Computed values

TaN [P-6m2], WC-type structure, in tension along [0001], other stresses relaxed
functional: DFT (PBEsol)
remark: the same calculation in r2SCAN missed its lab check; in r2SCAN an instability sets in before the peak
ideal tensile strength (ITS, first local maximum in true stress): 118.1 GPa

aqueous cleavage of the Si-O bond of SiF2-O in the ring SiF2O(SiH2O)4 (a cluster model of SiO2) by OH⁻, 3 further explicit waters, etchant at 1 mol/L, associative path
functional: LC-ωPBE-D3(BJ)/SMD//B3LYP-D4
remark: this method missed its lab check
ΔGRC relative to isolated reactants (T = 25 °C): 42.3 kJ mol⁻¹
Gibbs free energy of the intermediate (adduct) relative to the separated reactants at 25 °C: -57.1 kJ mol⁻¹
ΔG of TS2 vs. separated reactants (Si–O cleavage, 25 °C): 8.3 kJ mol⁻¹
ΔG of the product complex vs. separated reactants (25 °C): -44.1 kJ mol⁻¹

aqueous-phase complexation of [SnCl5(H2O)]⁻ with Cl⁻ yielding [SnCl6]²⁻ and H2O
functional: LC-ωPBE-D3(BJ)/SMD//B3LYP-D4 with no outer waters
remark: the same calculation in ωB97M-V/SMD missed its lab check; the method's mean absolute error on like measurements is 8.8 log units
log10 K_assoc at T = 25 °C: 5.3

RuAl [Pm-3m], unsupported 1.9-nm-thick nanosheet with (110) faces, made, 9 atomic layers, with 7.9 N atoms/nm² adsorbed in an ordered layer on the top face, 300 K, current along [001], by projection on atomic spheres
functional: DFT (r2SCAN)
ballistic conductance projected onto the N adsorbate, normalized to the total: 3.5 %
layer-resolved ballistic conductance fraction (layer 1 from the top, mixed Al–Ru plane): 9.6 %
layer-resolved ballistic conductance fraction (layer 2 from the top, mixed Al–Ru plane): 6.8 %
layer-resolved ballistic conductance fraction (layer 3 from the top, mixed Al–Ru plane): 8.6 %
layer-resolved ballistic conductance fraction (layer 4 from the top, mixed Al–Ru plane): 12.5 %
layer-resolved ballistic conductance fraction (layer 5 from the top, mixed Al–Ru plane): 12.1 %

Mo [Im-3m], freestanding [110]-oriented nanowire, 1.71 nm in diameter,, 65 atoms per repeat, 300 K, current along the wire
functional: RPBE on rescaled r2SCAN geometries
remark: not checked against measurements; the k-mesh may miscount a channel
ballistic conductance at E − EF = -0.2 eV: 12.0 G₀
ballistic conductance at E − EF = -0.1 eV: 15.7 G₀
ballistic conductance at E − EF = +0.1 eV: 15.2 G₀
ballistic conductance at E − EF = +0.2 eV: 15.3 G₀

Σ43 (761)[-111] symmetric tilt grain boundary in fcc Al
functional: LAK + Landauer transport
remark: the same calculation in r2SCAN missed its lab check
resistance-area product: 0.268 fΩ m²
mean electron reflectivity: 26.5 %
specific Landauer conductance (per unit area): 0.9870 ×10¹⁵ S/m²

La3Se4 [I-43d], r2SCAN structure
functional: r2SCAN + Boltzmann transport with a constant mean free path
remark: not checked against measurements; without dispersion, so weakly bound layers or chains may lie too far apart
transverse ordinary magnetoresistance Δρ/ρ0 (three-axis mean, B × mean free path = 100 T·nm): 0.71 %
transverse ordinary magnetoresistance Δρ/ρ0 (three-axis mean, B × mean free path = 1000 T·nm): 21 %
orbital contribution to the longitudinal magnetoresistance at Bλ = 100 T nm, averaged over x, y and z: 0.45 %
orbital contribution to the longitudinal magnetoresistance at Bλ = 1000 T nm, averaged over x, y and z: 11 %

tetragonal (P42/nmc) HfO2:Mg with Mg at a cation-site fraction of 3.12% and compensating V_O at an O-site fraction of 1.56%, clamped to the polar phase's (001) plane at 0% biaxial strain, in its own lowest orientation, one quasi-random Hf31MgO63 cell
functional: DFT (PBEsol)
remark: the same calculation in r2SCAN+rVV10 missed its lab check; the tetragonal cell is distorted, and is tetragonal only on average
one third of the trace of the static dielectric tensor at fixed strain: 28.1
static εzz at fixed strain, z along the film normal and the fourfold axis normal to z: 34.2
smallest principal component of the clamped static dielectric tensor: 21.0
intermediate principal component of the static permittivity tensor (clamped): 28.1
highest principal static k value at fixed strain: 35.2

amorphous In-Ga-Zn oxide (In:Ga:Zn = 2:1:1), Ga atom (neighbours O at 1.89, 1.92, 1.99 and 2.08 Å; H at 1.58 Å; nearest metal Zn at 2.88 Å; 1.58 Å from the defect) at an O vacancy holding two H (charge 0; as two H on metals; the missing O was bonded to 2 Ga and 1 Zn; nearest metals Ga at 1.9 Å, Zn at 1.9 Å, Ga at 2.2 Å, Ga at 2.8 Å and In at 3.6 Å)
functional: DFT (r2SCAN)
remark: such values missed their lab check; a learned potential made the glass; includes a lasting rearrangement of the glass; the sign means little, as η is near 1
⁷¹Ga NMR quadrupolar coupling parameter C_Q: -22.1 MHz
EFG asymmetry parameter η: 0.97

gaseous MoOCl(NEtMe), name: chloro(ethylmethylamido)oxomolybdenum
functional: PBE0-D3(BJ)//ωB97X-D3(BJ)
remark: not checked against measurements; a ground state's spin is unsure
VIE: 7.70 eV
IE_ad: 7.30 eV
EA_v: 1.02 eV
EA_ad: 1.18 eV

clean silicon (001) surface with a 2×1 reconstruction, reaction NH3(g) → NH2* + H* (dissociative adsorption) at neighbouring atoms of two dimers in one row (bare Ge and bare Ge), 2.36 nm² cell
functional: r2SCAN+rVV10
remark: not checked against measurements; the adsorbed state is at another site
E_ads before reaction (negative = bound): -1.68 eV

L21 Cu2ZrAl, (001) top surface, current in that plane and perpendicular to [110], single crystal with fully diffuse surfaces
functional: r2SCAN + a Boltzmann size-effect model
remark: not checked against measurements; its bulk resistivity comes from a calculation that missed its lab check
295 K resistivity of a square nanowire, 5 nm × 5 nm cross-section: 43.2 μΩ-cm
295 K resistivity of a square nanowire, 10 nm × 10 nm cross-section: 29.2 μΩ-cm
295 K resistivity of a square nanowire, 20 nm × 20 nm cross-section: 22.5 μΩ-cm

amorphous In-Zn mixed oxide with a molar In-to-Zn ratio of 1:3, O atom (bonded to 1 In and 3 Zn; 2.82 Å from the defect) at interstitial H (charge +1; as a hydroxyl; nearest metals Zn at 2.3 Å, Zn at 2.3 Å, Zn at 2.5 Å, Zn at 2.5 Å and In at 2.6 Å)
functional: HSE06 on r2SCAN geometries
remark: such values missed their lab check; a learned potential made the glass
¹⁷O quadrupolar coupling constant C_Q: -1.39 MHz

Al/Rh-terminated RhAl(110) with adsorbed CH3N(CH)CH3
functional: rev-vdW-DF2
shortest C-Rh distance (adsorbate C, surface Rh): 2.00 angstrom
largest C-N bond length inside the adsorbate: 1.47 angstrom

corundum (Al2O3), Cu substitutional on Al, charge -2, Cu relaxed off the site, no free-carrier scattering, 1e20 defects/cm³
functional: PBEsol (partly with r2SCAN force constants) + T-matrix and Boltzmann transport
remark: the same calculation in r2SCAN missed its lab check on dopants that give free carriers; the defect's scattering is probably a little low
avg. phonon-defect relaxation rate 1/τ_def (f = 2 THz): 2.0 ns⁻¹
avg. phonon-defect relaxation rate 1/τ_def (f = 3 THz): 29 ns⁻¹
avg. phonon-defect relaxation rate 1/τ_def (f = 4 THz): 230 ns⁻¹
avg. phonon-defect relaxation rate 1/τ_def (f = 6 THz): 98 ns⁻¹
avg. phonon-defect relaxation rate 1/τ_def (f = 8 THz): 140 ns⁻¹
avg. phonon-defect relaxation rate 1/τ_def (f = 12 THz): 180 ns⁻¹

yttrium–rhodium neutral-atom pair in isolation, lowest electronic state found, head-on collision, by centre-of-mass energy
functional: scalar-relativistic r2SCAN
remark: not checked against measurements
classical turning point at 1 eV: 1.651 angstrom
classical turning point at 3 eV: 1.606 angstrom
classical turning point at 10 eV: 1.499 angstrom
classical turning point at 30 eV: 1.339 angstrom
classical turning point at 100 eV: 1.117 angstrom
classical turning point at 300 eV: 0.905 angstrom

pristine tungsten (100) surface, one impact of a neutral 15 eV He atom, incident along the normal, on a line that passes 0.42 Å from W at the top and 1.76 Å from W 1.5 Å below the top, slab at 0 K, depths below the host's highest atom, negative above it
functional: r2SCAN molecular dynamics
remark: one trajectory, not a mean
projectile kinetic energy Ek at time 0.5 fs: 14.98 eV
projectile kinetic energy Ek at time 2.9 fs: 14.91 eV
projectile kinetic energy Ek at time 5.3 fs: 14.76 eV
projectile kinetic energy Ek at time 7.8 fs: 13.50 eV
projectile kinetic energy Ek at time 10.5 fs: 1.80 eV
projectile kinetic energy Ek at time 11.9 fs: 6.32 eV

Si46N32C26H28 model of a-SiCN:H at 21 at% H, reaction Si-C + NH3 → Si-NH2 + H-C of one molecule with one Si-C bond, at one 1.9 Å bond picked as typical, with the attacked Si bonded to 2 N and 2 C, and the leaving C to 2 H and 2 Si at angles of 107°, 110° and 112° to the bond
functional: PBE0-D3(BJ) on r2SCAN+rVV10 geometries
remark: not checked against measurements; the glass is a bond-switching model; other bonds change too; this glass's gap and easiest reactions may be those of defects
energy of the unreacted molecule adjacent to the bond vs. the isolated molecule and guest-free glass: 1.58 eV

single Co adatom on Ti(1 ML, pseudomorphic)/Ta(110)
functional: transition-state theory on r2SCAN+rVV10 with PBEsol's prefactor
remark: not checked against measurements; functionals disagree on its spin; the added element's arrangement is assumed
rate constant k_hop(25 °C) per path, easiest direction: 16000 s⁻¹
rate constant k_hop(100 °C) per path, easiest direction: 650000 s⁻¹
rate constant k_hop(250 °C) per path, easiest direction: 4.5e+07 s⁻¹
rate constant k_hop(400 °C) per path, easiest direction: 4.7e+08 s⁻¹

β-Si3N4(0001) with 6.0 NH2 and 6.0 NH per nm², etch step (*N)2(*NH)SiF + H2O(g) → (*N)2SiF(OH)···*NH2 (H2O adding across the Si-N back bond (to *NH)), 1.50 nm² cell
functional: ωB97M-V//r2SCAN+rVV10
remark: r2SCAN+rVV10 missed its lab check on barriers
intrinsic barrier from the adsorbed state: 1.83 eV
energy of the transition state relative to the isolated reactants: 1.41 eV
reverse activation barrier, Ea,rev: 0.77 eV

monoclinic HfO2, F interstitial, net spin 1 μB at charge 0 and 0 μB at charge -1, in a metastable form at charge -1
functional: DD-r2SCAN
ΔQ (0/-1): 4.19 amu^½ Å
ΔR_max between charge states 0 and -1: 0.32 angstrom

bare amorphous InGaZnO4 substrate, surface O atom (bonded to 2 Ga, and to Zn of the adsorbate; 0.4 Å below the adsorbate-free surface's top heavy atom) beside intact adsorbed ZnEt2, coverage 0.86 per nm²
functional: r2SCAN on r2SCAN+rVV10 geometries
remark: one small patch, and a learned potential made the glass; at best metastable, as a reacted form is lower
ground-state Bader charge of O: -1.24 e
Bader charge of O with the core hole (hole charge included): -0.76 e

gas-phase reaction SiI3OCH3 → SiIOCH3 + I2
functional: ωB97M(2)//PBE0-D3(BJ)
remark: the same calculation in ωB97M-V missed its lab check on main-group barriers; the program warned about an electronic state
ΔH‡(298 K), single step: 312.0 kJ mol⁻¹

gaseous OsCl⁻, quintet, anion of: osmium monochloride
functional: ωB97X-D3(BJ)
d(Os–Cl): 2.378 angstrom

wurtzite AlN doped with 50% Sc on the cation sites, (0001) film at +2% biaxial strain, one quasi-random Al24Sc24N48 cell, single domain
functional: r2SCAN+rVV10
remark: not checked against measurements
stress-form piezoelectric constant (e33): 5.03 C m⁻²
stress-form piezoelectric constant (e31): -0.97 C m⁻²
stress-form piezoelectric constant (e15): -0.03 C m⁻²
substrate-clamped piezoelectric coefficient (e31,f): -8.16 C m⁻²

4H-SiC, Ti interstitial, net spin 1 μB at charge +3 and 2 μB at charge +2
functional: HISS
remark: such values missed their lab check
emission linewidth at 0 K for electron capture by the +3 charge state: 0.43 eV

α-cristobalite SiO2(101) with 4.9 single silanols per nm², gain peak (mostly the O-H stretch of hydrogen-bonded OH bonded to Si) in the infrared difference spectrum (after less before, reacting groups only, field normal to the surface, 20 cm-1 line width) of the step Mo(CO)6 → Mo(CO)5* + CO, 1.6 nm² cell
functional: r2SCAN+rVV10
remark: such values missed their lab check in r2SCAN+rVV10; the product may have lower forms
harmonic wavenumber: 3715 cm⁻¹

hexagonal Mg2Ni [P6222], r2SCAN structure
functional: DFT (r2SCAN)
average Fermi velocity: 5.07 ×10⁵ m/s

wurtzite AlN [P63mc], As on Al's site, charge +1, spin 1/2, about Cs symmetry, nucleus: N with 1 As at 1.92 Å and 3 Al at 1.93 to 1.95 Å, 3.19 Å from the atom with the most spin
functional: PBEsol on HSE06 geometries
remark: this charge is never the stable one
a_iso(¹⁴N): 32.6 MHz
nitrogen-14 anisotropic hyperfine parameter (A∥ − a)/2: 3.97 MHz
e²Qq/h (¹⁴N): 2.44 MHz
atomic spin population (Voronoi partitioning): 0.082 electrons

Si-terminated NiSi2(111) slab with adsorbed cyclo[CH(SiCl2)CHCHCHCH]
functional: optB88-vdW//rev-vdW-DF2
remark: the same calculation in rev-vdW-DF2 missed its lab check
formation energy ΔEf with respect to gaseous HCl, SiH4, CH4 and H2: 2.39 eV

dangling bond on a Si atom back-bonded to three Si atoms, with H added, near the interface between Si2N2O and Si(001), 1.0 Å into the Si from interface 2
functional: DFT (r2SCAN)
remark: one site in one model; this method missed its lab check
Si–H separation at charge state 0: 1.475 angstrom
harmonic Si-H stretch frequency at charge 0: 2279 cm⁻¹
anharmonic Si-H stretch wavenumber, charge state 0: 2219 cm⁻¹
harmonic ω(Si-D) at charge state 0: 1640 cm⁻¹
anharmonic Si-D LVM wavenumber, q = 0: 1609 cm⁻¹

In-Ga-Zn oxide (amorphous, 2:2:1 metal atomic ratio), Ga atom (bonded to 6 O; to 5 O without the defect; 3.65 Å from the defect) at interstitial H (charge -1; as H on metal; nearest metals Ga at 1.8 Å, In at 2.0 Å, In at 2.7 Å, In at 3.0 Å and Ga at 3.0 Å)
functional: DFT (r2SCAN)
remark: such values missed their lab check; a learned potential made the glass; usually not the lowest form at this charge
⁷¹Ga NMR quadrupolar coupling parameter C_Q: -17.8 MHz
EFG asymmetry parameter η: 0.24